GaSb:Si ([Si] = 10^18.5 cm⁻³, growth temperature 400 °C, anion share 0.67) by VASP (PBEsol with hybrid band edges) -> log10 of the holes per cm³ 18.50, log10 of the compensating charge per cm³ 15.82, log10 of the solubility per cm³ 18.82, supersaturation -0.0880 eV
Ac3Ir7B2 in #166 by r²SCAN -> volume 17 Å³/atom